Computed values

crystal & space group & case & functional & remark & volume [A^3/atom] \\
\hline
LaAgOSe & P4/nmm, tetragonal & - & vdW-DF2 & - & 22.2 \\
V$_{6}$AlZn & Pm-3, cubic & - & r²SCAN & - & 13.5 \\
RhPt$_{2}$Cu & Pmmm, orthorhombic & - & GGA-PBEsol & - & 13.8 \\
HgI$_{2}$Cl & P1, triclinic & - & PET-MAD-S 1.6+D3(BJ) (machine-learned potential) & - & 36.4 \\
Cd$_{3}$Mn$_{3}$S$_{2}$Se$_{4}$ & P-3m1, trigonal & - & r²SCAN & not the ground state & 20.7 \\
Ba$_{2}$WO$_{5}$ & Pnma, orthorhombic & uniaxial strain ∥ [001]: +1% & GGA-PBEsol & - & 15.0 \\
Ca$_{3}$Zn & P-6m2, hexagonal & - & LDA & - & 32.2 \\
Si$_{5}$C & P3m1, trigonal & - & GGA-PBEsol & - & 16.6 \\
HfS & P6$_{3}$/mmc, hexagonal & - & HISS & - & 16.7 \\
Al7N2P5 & R3m & - & r²SCAN & - & 17.5 \\
SrNi$_{2}$Si$_{2}$ & I4/mmm, tetragonal & - & PET-OMat-S (machine-learned potential) & - & 16.6 \\
Y$_{6}$LuScO$_{2}$ & Fm-3m, cubic & - & GGA-PBEsol & - & 22.4 \\
LiAgGa2S4 & I-42m & - & vdW-DF2 & - & 22.5 \\
ordered AlAs$_{0.5}$Sb$_{0.5}$ & I-42d, tetragonal & - & LDA & - & 25.2 \\
Pb6SnSe7 & R-3m & - & HSE & - & 29.1 \\
YPd & Cmcm & - & MACE-MPA-0 (machine-learned potential) & - & 22.9 \\
Sc6Bi2SbS3 & C2/m & -0.8% uniaxial strain along [010] & HISS & - & 21.4 \\
W$_{2}$PtPd$_{3}$ & Pmm2, orthorhombic & - & HSE & - & 14.8 \\
ordered GaAs$_{0.4}$Sb$_{0.6}$ & R-3m, rhombohedral & - & GGA-PBEsol & - & 21.3 \\
CdGe3I8 & R-3m & - & LDA & - & 34.0 \\
Ga$_{3}$P$_{2}$As & Imm2, orthorhombic & - & LDA & - & 20.8 \\
BaAuZnGa2 & I-4m2 & - & rMS-RPBEl & - & 22.7 \\
ZnMoN2 & P63/mmc & +0.5% biaxial strain in the (0001) plane & LDA & - & 9.6 \\
CsSbO$_{2}$ & C2/c, monoclinic & - & GGA-PBEsol & - & 23.4 \\